Relaxed structures from a DFT study of N2O adsorbed on bare bixbyite Y2O3(111)

They can include metastable forms and reference structures, such as a clean host or a free molecule. Learned potentials proposed many of the starting structures, and made any amorphous part.

A slab (N2O73Y48), relaxed in r2SCAN+rVV10 with the first 40 atoms held:
123
Lattice="14.9658 0 0 -7.4829 12.9608 0 0 0 25" pbc="T T F"
O -0.028 6.558 5
O -1.793 9.699 5
O 1.81 9.658 5.001
O 3.585 6.307 5.317
O -3.818 6.697 5.316
O 0.222 12.912 5.317
O 9.199 3.11 5.449
O 7.665 6.412 5.45
O 10.955 0.029 5.457
O 5.573 3.434 5.451
O 2.027 3.454 5.459
O 9.457 9.473 5.458
Y 7.277 2.026 5.811
Y 9.565 5.29 5.811
Y 5.596 5.64 5.811
Y -0.003 8.639 5.75
Y -1.866 5.791 5.893
Y 3.393 8.45 5.894
Y -1.538 11.675 5.894
Y 11.103 2.109 6.04
Y 3.754 2.286 6.041
Y 1.62 5.535 6.039
Y 7.582 8.562 6.041
Y -3.504 8.785 6.039
Y 1.873 11.597 6.039
Y 0.318 2.337 6.259
Y -5.621 11.512 6.259
Y 5.294 12.068 6.259
O 1.976 0.774 6.368
O 13.301 1.325 6.368
O 7.161 10.857 6.368
O 5.379 0.816 6.641
O 11.563 4.25 6.64
O 5.496 7.889 6.642
O -0.355 4.382 6.806
O 3.86 10.463 6.805
O -3.515 11.072 6.805
O -1.696 7.598 7.076
O 1.743 7.694 7.076
O -0.058 10.624 7.076
O 7.552 2.282 7.979
O 5.681 5.274 7.979
O 9.208 5.404 7.979
O 10.992 1.897 8.212
O 3.624 2.484 8.214
O 7.822 8.574 8.216
O 0.287 2.11 8.437
O 2.007 5.129 8.356
O -4.044 8.653 8.363
O -5.802 11.651 8.441
O 2.032 12.136 8.357
O 5.504 12.156 8.438
Y 2.132 0.879 8.842
Y 5.575 1.34 8.809
Y 13.133 1.411 8.826
Y 11.007 4.161 8.806
Y 5.852 7.457 8.812
Y 7.172 10.67 8.835
Y -0.005 4.324 9.011
Y 7.478 4.32 9.017
Y -3.743 10.799 9.02
Y 3.739 10.799 9.016
Y 9.106 1.18 9.225
Y 3.947 4.479 9.225
Y 1.827 7.227 9.205
Y 9.387 7.299 9.23
Y -2.132 7.756 9.207
Y 0.306 10.929 9.201
O -0.291 6.523 9.607
O 1.974 9.447 9.592
O -1.685 9.945 9.601
O -2.019 3.507 9.668
O 5.446 9.465 9.678
O -3.443 12.947 9.682
O 7.138 0.063 9.82
O 11.339 6.149 9.827
O 3.968 6.739 9.825
O 5.752 3.237 10.057
O 9.278 3.364 10.056
O 7.41 6.356 10.059
O 13.217 0.942 10.955
O 1.686 1.052 10.97
O 7.535 10.98 10.962
O 0.336 4.237 11.208
O -3.974 10.528 11.233
O 3.62 11.136 11.228
O 9.459 0.747 11.394
O 3.394 4.388 11.39
O 9.59 7.819 11.402
O 1.666 7.323 11.644
O -1.967 7.854 11.683
O 0.314 10.742 11.67
Y -0.297 6.282 11.8
Y 2.183 9.531 11.773
Y -1.868 10.082 11.78
Y 7.374 0.075 11.993
Y -1.639 3.096 11.963
Y 11.217 6.348 11.999
Y 3.85 6.528 12.001
Y 5.604 10.002 11.996
Y -3.987 12.821 11.999
Y 11.564 0.186 12.138
Y 9.016 9.926 12.141
Y 1.854 2.869 12.153
Y 9.359 2.998 12.222
Y 5.391 3.351 12.224
Y 7.686 6.61 12.225
Y -0.003 0.006 12.288
O 7.29 2.225 12.586
O -2.021 5.171 12.606
O 9.392 5.203 12.588
O 5.761 5.528 12.586
O 4.005 8.611 12.58
O -1.983 12.124 12.579
O 3.804 1.948 12.729
O 11.372 2.331 12.709
O 7.257 8.687 12.716
O -5.699 11.902 13.038
O 5.666 11.944 13.036
O 0.005 2.096 13.051
N 0.773 4.994 14.21
N 0 4.482 14.859
O -0.795 3.961 15.527

A slab (N2O73Y48), relaxed in r2SCAN+rVV10 with the first 40 atoms held:
123
Lattice="14.9658 0 0 -7.4829 12.9608 0 0 0 25" pbc="T T F"
O -0.028 6.558 5
O -1.793 9.699 5
O 1.81 9.658 5.001
O 3.585 6.307 5.317
O -3.818 6.697 5.316
O 0.222 12.912 5.317
O 9.199 3.11 5.449
O 7.665 6.412 5.45
O 10.955 0.029 5.457
O 5.573 3.434 5.451
O 2.027 3.454 5.459
O 9.457 9.473 5.458
Y 7.277 2.026 5.811
Y 9.565 5.29 5.811
Y 5.596 5.64 5.811
Y -0.003 8.639 5.75
Y -1.866 5.791 5.893
Y 3.393 8.45 5.894
Y -1.538 11.675 5.894
Y 11.103 2.109 6.04
Y 3.754 2.286 6.041
Y 1.62 5.535 6.039
Y 7.582 8.562 6.041
Y -3.504 8.785 6.039
Y 1.873 11.597 6.039
Y 0.318 2.337 6.259
Y -5.621 11.512 6.259
Y 5.294 12.068 6.259
O 1.976 0.774 6.368
O 13.301 1.325 6.368
O 7.161 10.857 6.368
O 5.379 0.816 6.641
O 11.563 4.25 6.64
O 5.496 7.889 6.642
O -0.355 4.382 6.806
O 3.86 10.463 6.805
O -3.515 11.072 6.805
O -1.696 7.598 7.076
O 1.743 7.694 7.076
O -0.058 10.624 7.076
O 7.552 2.282 7.979
O 5.676 5.273 7.98
O 9.207 5.399 7.979
O 10.995 1.897 8.214
O 3.623 2.487 8.216
O 7.821 8.571 8.212
O 0.287 2.111 8.441
O 2.004 5.134 8.363
O -4.049 8.654 8.358
O -5.803 11.65 8.438
O 2.031 12.135 8.355
O 5.507 12.155 8.436
Y 2.133 0.877 8.836
Y 5.575 1.341 8.811
Y 13.132 1.407 8.842
Y 11.012 4.158 8.809
Y 5.853 7.452 8.807
Y 7.172 10.669 8.826
Y -0.004 4.321 9.02
Y 7.479 4.317 9.018
Y -3.744 10.8 9.017
Y 3.735 10.794 9.009
Y 9.108 1.179 9.225
Y 3.944 4.481 9.23
Y 1.825 7.238 9.208
Y 9.384 7.297 9.225
Y -2.141 7.762 9.201
Y 0.306 10.93 9.204
O -0.293 6.53 9.602
O 1.971 9.448 9.607
O -1.689 9.948 9.595
O -2.014 3.506 9.682
O 5.45 9.459 9.667
O -3.444 12.946 9.678
O 7.138 0.068 9.823
O 11.336 6.151 9.82
O 3.965 6.748 9.827
O 5.749 3.24 10.059
O 9.28 3.362 10.057
O 7.408 6.353 10.056
O 13.204 0.934 10.97
O 1.681 1.036 10.962
O 7.535 10.976 10.955
O 0.346 4.256 11.233
O -3.977 10.528 11.229
O 3.643 11.135 11.199
O 9.459 0.743 11.394
O 3.392 4.397 11.402
O 9.583 7.82 11.394
O 1.659 7.333 11.684
O -1.983 7.863 11.671
O 0.305 10.749 11.653
Y -0.321 6.304 11.781
Y 2.188 9.567 11.802
Y -1.868 10.087 11.775
Y 7.374 0.075 11.998
Y -1.635 3.097 11.999
Y 11.207 6.35 11.993
Y 3.853 6.543 11.999
Y 5.615 9.995 11.961
Y -3.99 12.813 11.996
Y 1.854 2.846 12.141
Y 9.016 9.922 12.138
Y 11.546 0.169 12.154
Y 9.362 2.995 12.225
Y 5.39 3.354 12.225
Y 7.684 6.607 12.222
Y 7.47 12.956 12.289
O 7.29 2.229 12.586
O -2.032 5.182 12.579
O 9.387 5.202 12.586
O 5.756 5.535 12.588
O 4.009 8.628 12.609
O -1.986 12.125 12.581
O 3.808 1.942 12.715
O 11.369 2.32 12.728
O 7.254 8.684 12.708
O 0.017 2.075 13.038
O -5.703 11.896 13.036
O 5.655 11.917 13.053
O 2.738 11.114 14.105
N 3.571 10.681 14.848
N 4.341 10.28 15.551

A slab (N2O73Y48), relaxed in r2SCAN+rVV10 with the first 40 atoms held:
123
Lattice="14.9658 0 0 -7.4829 12.9608 0 0 0 25" pbc="T T F"
O -0.028 6.558 5
O -1.793 9.699 5
O 1.81 9.658 5.001
O 3.585 6.307 5.317
O -3.818 6.697 5.316
O 0.222 12.912 5.317
O 9.199 3.11 5.449
O 7.665 6.412 5.45
O 10.955 0.029 5.457
O 5.573 3.434 5.451
O 2.027 3.454 5.459
O 9.457 9.473 5.458
Y 7.277 2.026 5.811
Y 9.565 5.29 5.811
Y 5.596 5.64 5.811
Y -0.003 8.639 5.75
Y -1.866 5.791 5.893
Y 3.393 8.45 5.894
Y -1.538 11.675 5.894
Y 11.103 2.109 6.04
Y 3.754 2.286 6.041
Y 1.62 5.535 6.039
Y 7.582 8.562 6.041
Y -3.504 8.785 6.039
Y 1.873 11.597 6.039
Y 0.318 2.337 6.259
Y -5.621 11.512 6.259
Y 5.294 12.068 6.259
O 1.976 0.774 6.368
O 13.301 1.325 6.368
O 7.161 10.857 6.368
O 5.379 0.816 6.641
O 11.563 4.25 6.64
O 5.496 7.889 6.642
O -0.355 4.382 6.806
O 3.86 10.463 6.805
O -3.515 11.072 6.805
O -1.696 7.598 7.076
O 1.743 7.694 7.076
O -0.058 10.624 7.076
O 7.552 2.282 7.979
O 5.676 5.273 7.98
O 9.207 5.4 7.979
O 10.996 1.897 8.214
O 3.623 2.487 8.216
O 7.821 8.572 8.212
O 0.288 2.111 8.441
O 2.005 5.133 8.363
O -4.05 8.654 8.358
O -5.803 11.65 8.437
O 2.031 12.134 8.356
O 5.506 12.155 8.437
Y 2.134 0.876 8.835
Y 5.576 1.34 8.812
Y 13.132 1.408 8.841
Y 11.012 4.158 8.809
Y 5.853 7.452 8.807
Y 7.172 10.669 8.826
Y -0.004 4.321 9.02
Y 7.479 4.317 9.017
Y -3.745 10.799 9.016
Y 3.735 10.795 9.011
Y 9.108 1.179 9.224
Y 3.945 4.481 9.23
Y 1.826 7.236 9.207
Y 9.384 7.296 9.225
Y -2.141 7.761 9.2
Y 0.305 10.93 9.205
O -0.293 6.53 9.602
O 1.973 9.447 9.606
O -1.691 9.947 9.592
O -2.014 3.506 9.682
O 5.449 9.459 9.668
O -3.443 12.945 9.678
O 7.139 0.067 9.824
O 11.336 6.151 9.82
O 3.965 6.747 9.827
O 5.75 3.239 10.059
O 9.28 3.363 10.056
O 7.408 6.354 10.056
O 13.206 0.935 10.969
O 1.684 1.036 10.962
O 7.536 10.975 10.955
O 0.347 4.255 11.233
O -3.977 10.528 11.229
O 3.639 11.133 11.207
O 9.463 0.745 11.39
O 3.393 4.396 11.402
O 9.584 7.819 11.394
O 0.302 10.743 11.644
O 1.659 7.331 11.683
O -1.983 7.862 11.67
Y -0.32 6.303 11.781
Y 2.185 9.564 11.8
Y -1.869 10.086 11.773
Y 7.381 0.07 12
Y -1.633 3.098 11.999
Y 11.208 6.349 11.993
Y 3.854 6.541 11.999
Y 5.615 9.994 11.964
Y -3.987 12.813 11.996
Y 1.856 2.845 12.141
Y 9.017 9.922 12.138
Y 11.548 0.172 12.153
Y 9.363 2.994 12.223
Y 5.393 3.351 12.225
Y 7.684 6.606 12.222
Y 7.473 12.956 12.288
O 7.293 2.225 12.586
O -2.031 5.182 12.579
O 9.388 5.201 12.586
O 5.757 5.533 12.589
O 4.009 8.626 12.607
O -1.982 12.124 12.58
O 3.809 1.942 12.716
O 11.371 2.321 12.728
O 7.255 8.683 12.71
O 0.018 2.075 13.038
O -5.7 11.896 13.036
O 5.659 11.918 13.05
N 2.765 11.14 14.204
N 3.593 10.728 14.858
O 4.438 10.302 15.532
